| Formula | Space group | System | Functional | Result |
|---|---|---|---|---|
| RhCo<sub>3</sub> | #187 | - | DFT-PBEsol | formation energy from the elements 0.1 eV per atom |
| C<sub>6</sub>H<sub>6</sub>In<sub>2</sub>F<sub>2</sub>O<sub>4</sub> | #2 | 1 GPa | HSE06+D3 | cell volume per atom 11 Å³ per atom |
| LiFeBr<sub>2</sub>I<sub>2</sub> | #5 | - | HSEsol | maximum local spin moment 3.951 μB |
| BaCoSeSO<sub>8</sub> | #8 | up-up-down magnetic order | DFT-HSE06 | theoretical E<sub>gap</sub> 4.1 eV |